- C2Mo3N2Ti5 in C2, neutral N monovacancy, 36-atom supercell, referenced to the pure elements: PET-OMAD-S (machine-learned potential) formation energy 3.97 eV
- Cs6Fe2O5 in Cm, Rb dopant on a Cs site (18-fold site), substituted fraction x = 1/12: r2SCAN lattice constant a 7.468 Å, lattice constant b 12.24 Å, lattice constant c 7.316 Å, mean distance from the doped site to its 2 nearest neighbours 2.960 Å, change in volume per atom -1.079 %
- Ba2PbSe4Sr in P2/m, neutral Ba monovacancy (site 2 of 2), 32-atom supercell, referenced to the pure elements: HSE06 (remark: doubtful: it includes the strain energy of another functional's geometry) formation energy 7.40 eV
- F5K2NaOTi in I4mm, (100) surface plane, 11.7 Å thick: HSE12s calculated band gap 6.36 eV
- thortveitite-type manganese pyrophosphate, Bi dopant on a Mn site, substituted fraction x = 1/8: r²SCAN+rVV10 (remark: not the ground state) net spin moment of the cell 36 μB, largest spin moment on one atom 4.455 μB
- La2Rh2Pd in Immm, (100) surface, 9.1 Å film: PBEsol density of states within about 0.2 eV of the Fermi level 0.686 states/eV per atom
- MgRuIrGe in F-43m, (110) surface, 8.5 Å film: PBEsol work function 4.46 eV
- La2PdO2 in I4/mmm, (100) surface, 3.9 Å film: HSE06 calculated band gap 1.65 eV
- Mg2MnS6Sc2, (110)-oriented film, roughly 10 angstroms thick, using the ordered phase's crystallographic axes, outermost sulfur atoms replaced by tellurium: r2SCAN largest spin moment on one atom 4.392 μB
- TiCrP8 in C2: MS0 (remark: doubtful) formation energy -0.35 eV/atom
- Mn3ZnC2 in P63/mmc, Ni substituting for Mn (3-fold site), 1 in 24: r²SCAN+rVV10 (remark: doubtful: it includes the strain energy of another functional's geometry) substitution energy 0.80 eV
- Au2Cu4Pt3 in C2/m, (001) surface plane, 15.6 Å thick: HSE06 calculated band gap 0.00 eV
- Au2K2Te4Th in C2/m: MS-B86bl (remark: doubtful: it includes the strain energy of another functional's geometry) formation energy -0.91 eV/atom
- Cs5KS6 in Amm2: PET-OMAD-S (machine-learned potential) volume 36.4 Å³/atom
- VMoPt4Si6 in Pm: HSE06 density of states within about 0.4 eV of the Fermi level 0.163 states/eV per atom
- ordered Hg0.2Zn0.8Te in I-4m2, (100) surface plane, 4.4 Å thick: PET-MAD-S 1.6+D3(BJ) (machine-learned potential) surface energy 0.38 J/m2
- CdHg3MgTe5 in Imm2, (010) surface plane, 6.9 Å thick: PBEsol ionization energy 4.97 eV
- B2 MoW in Pm-3m, Pb substituting for Mo, 25% Pb: MS0 density of states within about 0.4 eV of the Fermi level 0.831 states/eV per atom
- AgAu in Pmma, (110) surface plane, 12.2 Å thick: PBEsol work function 4.76 eV
- GaSiZr4 in I422, neutral Zr self-interstitial, supercell size: 24 atoms: PBEsol density of states within about 0.4 eV of the Fermi level 0.716 states/eV per atom
- Sr2Rh4ZnGa3 in C222, Tl substituting for Ga (4-fold site), 1 in 9: vdW-DF2 density of states within about 0.4 eV of the Fermi level 0.364 states/eV per atom
- O12Pb3SrTi4 in Amm2, neutral O monovacancy (site 3 of 5), supercell size: 40 atoms: PBEsol calculated widest gap near the Fermi level 1.585 eV, calculated gap between filled and empty levels 0.032 eV
- Ga8Te5S3 in Pm: PET-OMAD-S+D3(BJ) (machine-learned potential) volume 25.2 Å³/atom
- CuRh2Si in Fm-3m, Mn dopant on a Cu site, substituted fraction x = 1/8: HSE06 density of states within about 0.4 eV of the Fermi level 0.232 states/eV per atom, spin polarisation near the Fermi level -8.67 %, net spin moment of the cell 5.651 μB, largest spin moment on one atom 4.177 μB